Q: What does DFT-r2SCAN give for tetragonal Yb2K2Sb2F (I4/mmm, #139)?
A: The net magnetization is 0.00 μ_B/atom.